dicalcium stannate (Ca2SnO4) (space group Pbam), Na_Ca center, 1/8 substitution by r2SCAN+D3(BJ) → substitution energy 5.25 eV
PdSnF6 (space group P-31c), In_Pd center, 1/6 substitution by DFT-PBEsol → substitution energy -5.15 eV
PdWP2 (space group P6_3/mmc), Bi_P center, 1/16 substitution by DFT-r2SCAN → substitution energy 2.55 eV
Y3ScIn4N8 (space group Cm), Ti_In center (site 3 of 4), 1/8 substitution by MACE-MPA-0 (machine-learned potential) → substitution energy -3.31 eV
nickel monoaluminide (NiAl) (space group P-3m1), In_Al center (next to 9 Al and 3 Ni), 1/27 substitution by MACE-MPA-0 (machine-learned potential) → substitution energy 1.43 eV
Hf3PtS8 (space group C2/m), As_S center (site 3 of 4), 1/24 substitution by HSE06+D3(BJ) (remark: doubtful: it includes the strain energy of another functional's geometry) → substitution energy 2.49 eV
YIrZn (space group Cmcm), Co substituting for Ir, 1 in 12 by MACE-MPA-0 (machine-learned potential) → substitution energy 1.25 eV
LiTCB (LiBC4N4) (space group P-43m), Al_B center, 1/4 substitution by DFT-PBEsol → substitution energy 0.43 eV